{"compound": "TiAlN2", "space_group": "I4_1/amd", "system": "Os diffusion by exchange with a vacancy, alloy with ordered site occupancy, diffusing atom at a N lattice site, forming a pair with a missing N atom", "method": "DFT-r2SCAN", "remark": "not checked against measurements; activation energies built on it missed their lab check", "migration barrier (in all three dimensions) [eV]": 3.73, "top of the highest hop in which the guest moves (above the lowest guest-vacancy pair) [eV]": 1.03}
{"compound": "(101)-oriented alpha-cristobalite SiO2 with 4.9 Q3 Si-OH surface sites per nm²", "system": "band of the Mo-O stretch of O bonded to Mo and Si (mixed with the Si-O stretch of O bonded to Mo and Si; one mode per cell) at the reacting site before the step O-MoCl4* + H2S → O-MoCl3(SH)* + HCl (earlier: MoCl5 binds at O-H and loses Cl as HCl), 1.6 nm² surface cell", "method": "DFT-PBEsol", "remark": "such values missed their lab check in r2SCAN+rVV10", "harmonic wavenumber [cm-1]": 950}
{"compound": "wurtzite GaN", "system": "Mg_Ga-Li_Ga pair, charge -1, C1 but nearly Cs symmetry, local vibrational mode: the 5th highest of 5, in a phonon gap", "method": "DFT-r2SCAN", "remark": "its lab check passed, but had no case like this; a nearby empty level may soften the modes too much", "harmonic wavenumber [cm-1]": 365, "harmonic wavenumber (⁶Li in place of ⁷Li at the defect's Li) [cm-1]": 378}
{"compound": "pristine Al(111)", "system": "O atom (in CO; bonded to C) of the adsorbed product of the step CoCp(CO)2 → Co(C5H5)(CO)* + CO*, coverage 0.91 × 10¹⁴ cm⁻²", "method": "RPBE ΔSCF on r²SCAN+rVV10 geometries", "remark": "its lab check passed, but had no case like this; the product may have lower forms", "core-level O 1s binding energy (from the Fermi level, calibrated to one measured line) [eV]": 532.53}
{"compound": "amorphous Ga-Zn oxide (Ga:Zn = 5:1)", "system": "O atom (of a hydroxyl; neighbours Ga at 1.92 Å (which has 5 O), Ga at 1.95 Å (4 O); H at 0.989 Å; 0.99 Å from the defect) at interstitial H (charge +1; as a hydroxyl; nearest metals Ga at 2.4 Å, Ga at 2.4 Å, Ga at 2.4 Å, Ga at 2.5 Å and Ga at 2.9 Å)", "method": "HSE06 on r²SCAN geometries", "remark": "such values missed their lab check; a learned potential made the glass", "quadrupole coupling C_Q of ¹⁷O [MHz]": 5.69, "field-gradient asymmetry η": 0.68}
{"compound": "surface reaction of adsorbed Si2H6 with adsorbed F, giving adsorbed SiH3SiH2 and HF, on Si-terminated C54-TiSi2(111) carrying 15.4 pre-adsorbed F per nm²", "system": "supercell area of 1.36 nm²", "method": "RPBE//rev-vdW-DF2", "remark": "the layer has a lower arrangement that the search missed; the surface itself rearranges; the layer rearranges into a lower form than its reference; may include a further rebuilding of the surface; it binds differently on the clean surface", "energy of the transition state less that on the clean surface, both relative to the gas [eV]": 1.25}
{"compound": "C", "space_group": "Fd-3m", "system": "As on C's site next to interstitial C, charge +2, spin 1/2, about Cs symmetry, nucleus: C with 3 C at 1.31 to 1.43 Å, part of the defect and with the most spin", "method": "PBEsol on HSE06 geometries", "isotropic ¹³C hyperfine coupling a [MHz]": 81.6, "axial ¹³C hyperfine coupling b (A∥ = a + 2b) [MHz]": 60.2, "net spin on the atom (in its Voronoi cell) [electrons]": 0.509}
{"compound": "freestanding ZrO2 membrane with (101) faces and 6 cation layers, derived from the tetragonal P42/nmc polymorph", "system": "hkl referred to a 3.6×3.6×5.2 Å cell, p(1×2) surface cell, clean surfaces, 2 La substituting Zr and 1 O vacancy per 91 Å², dopants in cation layer 2", "method": "one-shot HSE06 on r²SCAN+rVV10 orbitals and geometries", "remark": "not checked against measurements; the k-mesh can miss a band edge", "ionisation energy (face near the dopants) [eV]": 7.20, "ionisation energy (far face) [eV]": 8.05, "electron affinity (face near the dopants) [eV]": 1.95, "electron affinity (far face) [eV]": 2.80, "calculated band gap (counting any surface states) [eV]": 5.25}
{"compound": "monoclinic ZrO2", "space_group": "P21/c", "system": "H on O's site, threefold O site, charge -1, no free-carrier scattering, 1e20 defects/cm³", "method": "PBEsol (partly with r²SCAN force constants) + T-matrix and Boltzmann transport", "remark": "the same calculation in r2SCAN missed its lab check on dopants that give free carriers; the defect's scattering is probably a little low; the change in the bonds probably reaches beyond the atoms calculated; the host's anharmonic force constants fit less well than usual; rough, as an atom is too loosely held to be harmonic; sensitive to a small gap between the defect's levels", "mean phonon-defect scattering rate from the force-constant change alone (1.5 THz) [ns⁻¹]": 3.2, "mean phonon-defect scattering rate from the force-constant change alone (2 THz) [ns⁻¹]": 17, "mean phonon-defect scattering rate from the force-constant change alone (3 THz) [ns⁻¹]": 59, "mean phonon-defect scattering rate from the force-constant change alone (4 THz) [ns⁻¹]": 100, "mean phonon-defect scattering rate from the force-constant change alone (6 THz) [ns⁻¹]": 110, "mean phonon-defect scattering rate from the force-constant change alone (8 THz) [ns⁻¹]": 110}
{"compound": "reaction Ni(CH2CHCH2)(Cp)* → Ni(cyclo[CCHCHCHCH])(CH2CHCH2)* + H* on Al/Ni-terminated NiAl(110) precovered with 3.0 (Cp) per nm²", "system": "supercell area of 1.64 nm²", "method": "RPBE//rev-vdW-DF2", "remark": "the clean surface's cell may differ in width", "energy of the transition state less that on the clean surface, both relative to the gas [eV]": 1.44}
{"compound": "bixbyite In2O3", "space_group": "Ia-3", "system": "O_i-H_i pair, total spin moment of 1 μB in the +2 charge state and 0 μB in the +1 charge state, with a metastable structure in the +2 charge state", "method": "DD-r²SCAN", "remark": "the pair isn't bound at some charges; the host also self-traps holes; such values missed their lab check", "vertical photoionization energy (hole release from charge +2) [eV]": 2.35}
{"compound": "borophosphosilicate glass with three B and two P to 14 Si (modelled as Si28B6P4O75)", "system": "reaction Si-O + H2S → Si-SH + H-O of one molecule with one Si-O bond, at the bond with the lowest transition state found", "method": "PBE0-D3(BJ) on r²SCAN+rVV10 geometries", "remark": "barely checked against measurements; the glass is a bond-switching model; probably about 0.2 eV too low, to judge by coupled cluster on molecules", "activation barrier (from the molecule's lowest state beside the bond) [eV]": 1.25}
{"compound": "short-circuited capacitor of tetragonal P42/nmc HfO2(100) with N-terminated TiN(111) electrodes", "system": "d = 8 cation planes, strain-clamped to the polar phase, pseudocubic (pc) setting, in-plane 4-fold axis along the polar phase's long axis, rock-salt TiN coherently strained to it, sharp single-domain model", "method": "r²SCAN+rVV10", "remark": "not checked against measurements; an electrode reconstructed", "out-of-plane zero-field polarization of the structure in the film's middle (counted from cubic fluorite) [μC/cm²]": 4.2, "electric displacement field in the film's middle [μC/cm²]": 4.4, "out-of-plane strain in the film's middle (relative to the bulk at the same in-plane lattice) [%]": 0.3}
{"compound": "4H-SiC", "space_group": "P63mc", "system": "Mg on Si's site next to vanadium (V, which isn't a vacancy) on Si's site, 4H polytype, charge -2, C1 symmetry, local vibrational mode: the 4th highest of 4, mostly of atoms other than the defect's Mg, in a phonon gap", "method": "DFT-r2SCAN", "remark": "its lab check passed, but had no case like this", "harmonic wavenumber [cm-1]": 663, "harmonic wavenumber (²⁶Mg in place of ²⁴Mg at the defect's Mg) [cm-1]": 661, "harmonic wavenumber (¹³C in place of ¹²C at a C 2.10 Å from the defect's Mg) [cm-1]": 648}
{"compound": "amorphous multicomponent oxide with In, Ga and Zn cations in a mole ratio of 2:1:2", "system": "O atom (bonded to 2 In, 1 Ga and 1 Zn; 3.91 Å from the defect) at interstitial H (charge +1; as a hydroxyl; nearest metals In at 2.6 Å, Zn at 2.7 Å, In at 2.7 Å, Ga at 2.7 Å and In at 3.0 Å)", "method": "LAK on r²SCAN geometries", "remark": "such values missed their lab check; a learned potential made the glass", "quadrupole coupling C_Q of ¹⁷O [MHz]": -2.69}
{"compound": "amorphous Si3N4 surface carrying 4.3 × 10¹⁴ NH2/cm² and 4.3 × 10¹⁴ NH/cm²", "system": "band of the symmetric N-H stretch of hydrogen-bonded NH2 bonded to Si (mixed with the antisymmetric N-H stretch of weakly hydrogen-bonded NH2 bonded to Si; one mode per cell) at the reacting site before the step N-H* + SiMe3(NMe2) → N-SiMe3* + HNMe2, 1.2 nm² surface cell", "method": "r²SCAN+rVV10", "remark": "one small patch, and a learned potential made the glass", "mean length of the stretching bonds [Å]": 1.008, "Cartesian force constant between the bond's two atoms (along the bond) [eV/Å²]": 42.7, "share of the named motion in the band [%]": 50, "hydrogen-bond length from H to N [Å]": 2.13}
{"compound": "ScSi deposited by thermal ALD on Sc/Si-terminated ScSi(010) (axes c < a < b), ScI3 then SiH3CH3", "system": "doses: 10 Pa for 2 s then 100 Pa for 10 s, with 5 s purges", "method": "a mean-field microkinetic model on rev-vdW-DF2 (worse than guessing on published processes)", "remark": "this model missed its lab check; the model has no silicide that is richer in Si; no growth of ScSi; that may be false, as this functional puts deposition too far uphill; growth may be false, as a reactant would probably just condense", "net Sc growth per cycle (100 °C) [atoms/nm²]": 0.00, "net Sc growth per cycle (200 °C) [atoms/nm²]": 0.00, "net Sc growth per cycle (300 °C) [atoms/nm²]": 0.00}
{"compound": "InGaZnO4", "space_group": "P2/m", "system": "V_Zn-W_In pair, with an ordered cation distribution, In sublattice site surrounded by 6 O at 2.19 Å on average, net spin moment 0 μB when the charge is +1 and 1 μB when it is 0", "method": "HISS", "remark": "such values missed their lab check", "vertical photoionization energy (electron release from charge 0) [eV]": 1.94, "vertical emission energy if radiative (hole capture at charge 0) [eV]": 2.10}
{"compound": "reaction Ti(CH3)Cp2* → Ti(CH3)(Cp)* + (Cp)* on N/Ti-terminated TiN(100)", "method": "harmonic transition-state theory on r²SCAN+rVV10//rev-vdW-DF2", "remark": "the same calculation in rev-vdW-DF2 missed its lab check on barriers", "log10 of the forward rate constant in s⁻¹ (200 °C)": 12.5, "log10 of the forward rate constant in s⁻¹ (300 °C)": 12.6, "log10 of the forward rate constant in s⁻¹ (400 °C)": 12.7, "log10 of the backward rate constant in s⁻¹ (300 °C, per site at unit coverages)": 9.9}
{"compound": "extra Mo atom in borophosphosilicate glass at a 3:2:14 ratio of B to P to Si", "system": "net charge +1, mean of the cells", "method": "r²SCAN+rVV10 on r²SCAN geometries", "remark": "not checked against measurements; the glass is a bond-switching model; an electronic state is unsure", "barrier to migrate 10 Å from its lowest site [eV]": 2.29}
{"compound": "CoAl", "space_group": "Pm-3m", "system": "(110)[001] shear with a fixed superimposed hydrostatic pressure of 8 GPa, other stresses relaxed to their hydrostatic values, stress and strain in excess of the hydrostatic preload", "method": "DFT-r2SCAN", "remark": "run without spin, though a magnetic state lies lower at the highest stress", "distance between the Co-Al neighbours that the load stretches most (at 0% shear strain) [Å]": 2.412, "distance between the Co-Al neighbours that the load stretches most (at 1.4% shear strain) [Å]": 2.429, "distance between the Co-Al neighbours that the load stretches most (at 3.5% shear strain) [Å]": 2.455, "distance between the Co-Al neighbours that the load stretches most (at 7% shear strain) [Å]": 2.503, "distance between the Co-Al neighbours that the load stretches most (at 10.5% shear strain) [Å]": 2.555, "distance between the Co-Al neighbours that the load stretches most (at 14% shear strain) [Å]": 2.611}
{"compound": "polar orthorhombic (Pca21) HfO2 with Y on 6.25% of the cation sites and P on 6.25% of the cation sites", "system": "stress-free, one quasi-random Hf28Y2P2O64 cell", "method": "r²SCAN+rVV10", "effective coordination number of O": 2.9, "mean bond length of O [Å]": 2.048}
{"compound": "RuAl", "space_group": "Pm-3m", "system": "La diffusion by exchange with a vacancy, substituting for Al, as a complex with a vacant Al site", "method": "DFT-r2SCAN", "remark": "this method missed its lab check; a structure wasn't relaxed in its final electronic state; an upper bound; the vacancy wasn't relaxed in its final electronic state", "activation energy of diffusion at a fixed vacancy concentration [eV]": 2.94}
{"compound": "a Si dangling bond (backed by three C) with added Cl near the interface of SiO2 on the polar faces of 4H-SiC (model 2)", "system": "0.8 Å into the 4H-SiC from interface 1, the Si face, (0001), of 4H-SiC against SiO2", "method": "DFT-HSE06", "remark": "one site in one model; the site was built around H, so may be tight; a lower structure may be missing; not checked against measurements", "binding energy (positive if bound) relative to a free Cl atom (charge 0 before and after) [eV]": 2.62, "binding energy (positive if bound) relative to a free Cl atom (Fermi level at the VBM of 4H-SiC) [eV]": 0.85, "binding energy (positive if bound) relative to a free Cl atom (Fermi level at mid-gap of 4H-SiC) [eV]": 2.41, "binding energy (positive if bound) relative to a free Cl atom (Fermi level at the CBM of 4H-SiC) [eV]": 2.41}